First-principles data

LiCoCr$_{4}$S$_{8}$(311) slab (F$\bar{4}$3m); r2SCAN meta-GGA; surface energy: 0.78 J/m2
Pd$_{3}$Se(001) slab (Cmcm); r2SCAN meta-GGA; surface energy: 0.80 J/m2
CsAsTe(120) slab (I$\bar{4}$); r²SCAN+rVV10; surface energy: 0.16 J/m2
Be4Ga2Ge3SiN10 (P21), (10-3) surface; r2SCAN meta-GGA; surface energy: 1.77 J/m2
MnFe6Ni (P-6m2), (30-31) surface; r2SCAN meta-GGA; surface energy: 2.16 J/m2
SrCdInSb$_{2}$(10$\bar{1}$4) slab (R$\bar{3}$m); r²SCAN+rVV10; surface energy: 0.56 J/m2
InSn$_{3}$Sb(001) slab (Imma); r²SCAN+rVV10; surface energy: 0.70 J/m2
TlAgCd$_{2}$Te$_{3}$(11$\bar{2}$2) slab (P6$_{3}$/mmc); r²SCAN+rVV10; surface energy: 0.32 J/m2
TaNb$_{2}$(001) slab (I4/mmm); r2SCAN meta-GGA; surface energy: 2.42 J/m2
FeNi$_{7}$(100) slab (Fm$\bar{3}$m); r2SCAN meta-GGA; surface energy: 2.57 J/m2
Hf$_{3}$O(10$\bar{1}$1) slab (R$\bar{3}$c); GGA-PBEsol; surface energy: 2.28 J/m2
InTi$_{2}$Se$_{4}$(110) slab (Fd$\bar{3}$m); r2SCAN meta-GGA; surface energy: 0.49 J/m2
Ra$_{2}$Ba$_{4}$Au$_{3}$Sb$_{3}$(01$\bar{1}$2) slab (P$\bar{3}$m1); r²SCAN+rVV10; surface energy: 0.61 J/m2
Ti2BS (P63/mmc), (0001) surface; GGA-PBEsol; surface energy: 1.91 J/m2
ScIr3B (Pm-3m), (111) surface; r2SCAN meta-GGA; surface energy: 2.15 J/m2
CoS$_{2}$ (cobalt disulphide) (P$\bar{3}$m1), (0001) face, no spin; r²SCAN+rVV10; surface energy: 0.42 J/m2
Sc$_{2}$BC$_{2}$F(100) slab (Pnma); r2SCAN meta-GGA; surface energy: 1.42 J/m2
Mn$_{2}$FeIr(02$\bar{2}$1) slab (P3$_{1}$21); r2SCAN meta-GGA; surface energy: 1.97 J/m2
Mg$_{6}$SbAs$_{3}$(110) slab (Ia$\bar{3}$); r2SCAN meta-GGA; surface energy: 0.67 J/m2
Cr$_{2}$P (dichromium phosphide) (Pnnm), (010) face; r2SCAN meta-GGA; surface energy: 1.65 J/m2
VCrAl(10$\bar{1}$2) slab (P$\bar{3}$m1); r2SCAN meta-GGA; surface energy: 2.20 J/m2
cubic BAs (F-43m), (311) surface; r2SCAN meta-GGA (remark: may be polar); surface energy: 1.94 J/m2
In$_{2}$Se$_{2}$S(110) slab (Cc); r²SCAN+rVV10 (remark: may be polar); surface energy: 0.64 J/m2
BeW$_{2}$N$_{4}$(11$\bar{2}$0) slab (R3m); r2SCAN meta-GGA; surface energy: 3.17 J/m2
Hf$_{4}$Os$_{3}$Au(110) slab (Im$\bar{3}$m); r2SCAN meta-GGA; surface energy: 2.10 J/m2
Li3YMn2Zr2N6(100) surface (Pc); r2SCAN meta-GGA (remark: may be polar); surface energy: 0.60 J/m2
cubic perovskite LaCuO$_{3}$(110) slab; r2SCAN meta-GGA; surface energy: 1.19 J/m2
CrTcOF$_{5}$(111) slab (P2/c); r²SCAN+U (remark: may be polar); surface energy: 0.98 J/m2
Mn$_{2}$NbAl(110) slab (Fm$\bar{3}$m); GGA-PBEsol; surface energy: 2.59 J/m2
Fe$_{5}$Co$_{3}$Al$_{20}$(100) slab (Amm2); r2SCAN meta-GGA; surface energy: 1.60 J/m2
TiPdAu$_{3}$(31$\bar{1}$) slab (Cm); r2SCAN meta-GGA; surface energy: 1.45 J/m2
LuTaOs$_{4}$Sn$_{2}$(103) slab (P4/mmm); r2SCAN meta-GGA; surface energy: 2.29 J/m2